HSE06-D3(BJ)//r2SCAN+rVV10 run on a-SiO2 (4.1 OH/nm²), tetrakis(tert-butoxo)hafnium adsorbed on a full inhibitor layer of acetic acid (bound by AcOH + OH* → C2H3O2* + H2O; 3.4 per nm²), 1.45 nm² cell (remark: not checked against measurements; one patch of a glass that a learned potential made; the slab has a lower form) finished: E_ads of the molecule (negative = bound) = -1.18 eV
r2SCAN+rVV10 run on bare Ru(0001), tricarbonyl(trimethylenemethane)ruthenium adsorbed on a full inhibitor layer of trichloro(propyl)silane (bound by Si(nPr)Cl3 → SiC3H7Cl* + 2 Cl*; 1.3 per nm²), 1.57 nm² cell (remark: not checked against measurements; the inhibitors move aside, over an unknown barrier) finished: E_ads of the molecule (negative = bound) = -1.41 eV
r2SCAN+rVV10 run on amorphous Si3N4 with 4.3 NH2 and 4.3 NH per nm², tetrakis(dimethylamido)hafnium adsorbed on a full inhibitor layer of butanoic acid (bound by nPrCOOH + NH2* → C4H7O2* + NH3; 4.3 per nm²), less one molecule per cell,, 1.16 nm² cell (remark: not checked against measurements; one patch of a glass that a learned potential made; the slab has a lower form) finished: E_ads of the molecule (negative = bound) = -0.78 eV
r2SCAN+rVV10 run on clean (110) facet of W, tetrakis(tert-butoxo)hafnium adsorbed on a full inhibitor layer of acetylacetone (enol) (bound by Hacac → C5H7O2* + ½ H2; 2.7 per nm²), 1.48 nm² cell (remark: not checked against measurements) finished: E_ads of the molecule (negative = bound) = -0.88 eV
optB88-vdW//r2SCAN+rVV10 run on amorphous Al2O3 with 7.2 OH per nm², Mo(CO)6 adsorbed on a full inhibitor layer of benzotriazole (bound by benzotriazole + OH* → C6H4N3* + H2O; 3.6 per nm²), 1.11 nm² cell (remark: not checked against measurements; one patch of a glass that a learned potential made; the slab has a lower form) finished: E_ads of the molecule (negative = bound) = -0.76 eV
optB88-vdW//r2SCAN+rVV10 run on clean TiN(100), bis(tert-butylimido)bis(dimethylamido)molybdenum adsorbed on a full inhibitor layer of butanethiol (bound by BuSH → C4H9S* + ½ H2; 5.6 per nm²), 1.78 nm² cell (remark: not checked against measurements; the reference layer relaxed to a lower form) finished: E_ads of the molecule (negative = bound) = -0.82 eV
rev-vdW-DF2//r2SCAN+rVV10 run on clean (111) facet of Cu, RuO4 adsorbed on a full inhibitor layer of hexanethiol (bound by HexSH → C6H13S* + ½ H2; 6.1 per nm²), 1.48 nm² cell (remark: not checked against measurements; the adsorbed precursor has a lower state, perhaps behind a barrier) finished: E_ads of the molecule (negative = bound) = -0.67 eV
RPBE//r2SCAN+rVV10 run on clean (110) facet of Mo, C6H6 adsorbed, 1.12 nm² cell (remark: not checked against measurements) finished: E_ads of the molecule (negative = bound) = -0.93 eV
optB88-vdW//r2SCAN+rVV10 run on amorphous HfO2 with 6.7 OH per nm², aniline adsorbed, 1.19 nm² cell (remark: not checked against measurements; one patch of a glass that a learned potential made) finished: E_ads of the molecule (negative = bound) = -1.42 eV